With PBE+D3(BJ), we obtain for tetragonal GaBP₂ (space group P-4m2) (Pmm2 chemical order, 33% hetero-pairs) (remark: doubtful: it includes the strain energy of another functional's geometry) a ΔE relative to the P-4m2 configuration of -0.001 meV per atom. With DFT (LDA), we obtain for monoclinic LiAlI₄ (space group P2₁/m) (remark: doubtful: it includes the strain energy of another functional's geometry) a ΔE relative to the P-4m2 configuration of -129.1 meV per atom. Calculations on orthorhombic ordered Al₀.₅Ga₀.₅As (space group Ima2) with DFT-PBE yield a ΔE relative to the P-4m2 configuration of -0.440 meV per atom. Calculations on Zn2SSe (space group Ima2) with PBE+D3 (remark: doubtful: it includes the strain energy of another functional's geometry) yield a ΔE relative to the P-4m2 configuration of 1.606 meV per atom. Calculations on orthorhombic ordered Al₀.₅Ga₀.₅P₀.₅As₀.₅ (space group I2₁2₁2₁) with DFT-PBE (remark: doubtful: it includes the strain energy of another functional's geometry) yield a ΔE relative to the P-4m2 configuration of 0.651 meV per atom. With PET-OMAD-S (machine-learned potential), we obtain for orthorhombic PbSiGe₂ (space group Ima2) (Ima2-ordered) a ΔE relative to the P-4m2 configuration of 12.20 meV per atom. Calculations on CuPt-ordered InSb₀.₅As₀.₅ with PET-OMat-S (machine-learned potential) yield a ΔE relative to the P-4m2 configuration of 3.677 meV per atom. Calculations on tetragonal ordered Zr₀.₂₅Hf₀.₇₅O₂ (space group I-42d) with DFT-PBE yield a ΔE relative to the P-4m2 configuration of 0.346 meV per atom and a hole effective mass m_h* harmonically averaged over directions of 1.914 m_0. With DFT (LDA), we obtain for cubic ordered AlAs₀.₅Sb₀.₅ (space group F-43m) (remark: doubtful: it includes the strain energy of another functional's geometry) a ΔE relative to the P-4m2 configuration of 6.780 meV per atom. With DFT-PBEsol, we obtain for orthorhombic ordered In₀.₅Al₀.₅Sb (space group Ima2) a ΔE relative to the P-4m2 configuration of 3.160 meV per atom. With B3LYP, we obtain for orthorhombic ordered GaP₀.₅As₀.₅ (space group Ima2) (remark: doubtful: it includes the strain energy of another functional's geometry) a ΔE relative to the P-4m2 configuration of 0.673 meV per atom. Calculations on In4PAs3 (space group I212121) with GFN1-xTB (tight binding) yield a ΔE relative to the P-4m2 configuration of -2.170 meV per atom. Calculations on rhombohedral ordered Ga₀.₅Al₀.₅N (space group R3m) with DFT-r2SCAN (remark: doubtful: it includes the strain energy of another functional's geometry) yield a ΔE relative to the P-4m2 configuration of 5.873 meV per atom. Calculations on Mg2SSe (space group R3m) with DFT-PBE yield a ΔE relative to the P-4m2 configuration of 2.279 meV per atom. With Stillinger-Weber (force field), we obtain for orthorhombic ordered Cd₀.₅Zn₀.₅S (space group Ima2) a ΔE relative to the P-4m2 configuration of 4.356 meV per atom. With DFT-r2SCAN, we obtain for tetragonal ordered Rb₁.₅K₁.₅AgO (space group P4mm) (remark: doubtful: it includes the strain energy of another functional's geometry) a ΔE relative to the P-4m2 configuration of -0.700 meV per atom. With DFT-PBEsol, we obtain for tetragonal ordered Hf₀.₅Zr₀.₅O₂ (space group I4₁md) a ΔE relative to the P-4m2 configuration of -0.522 meV per atom. With PET-MAD-S 1.6 (machine-learned potential), we obtain for tetragonal ordered CsPbCl₁.₅Br₁.₅ (space group P4mm) a ΔE relative to the P-4m2 configuration of -0.603 meV per atom. Calculations on InGaSb2 (space group F-43m) with DFT (LDA) yield a ΔE relative to the P-4m2 configuration of 6.573 meV per atom. Calculations on HfZr3O8 (space group C2/c) with DFT-PBE (remark: doubtful: it includes the strain energy of another functional's geometry) yield a ΔE relative to the P-4m2 configuration of 0.518 meV per atom. Calculations on tetragonal Sc₂Ru₃Cu₃C₂ (space group P4mm) with PET-MAD-S 1.6 (machine-learned potential) yield a ΔE relative to the P-4m2 configuration of -16.79 meV per atom. With PBE+D3, we obtain for Ga2PN (space group Ima2) (Ima2 order) (remark: doubtful: it includes the strain energy of another functional's geometry) a ΔE relative to the P-4m2 configuration of 17.73 meV per atom. Calculations on cubic ordered Ga₀.₅Al₀.₅Sb (space group F-43m) with optB88-vdW (remark: doubtful: it includes the strain energy of another functional's geometry) yield a ΔE relative to the P-4m2 configuration of -1.141 meV per atom. With rev-vdW-DF2, we obtain for HgCdTe2 (space group F-43m) a ΔE relative to the P-4m2 configuration of -0.861 meV per atom.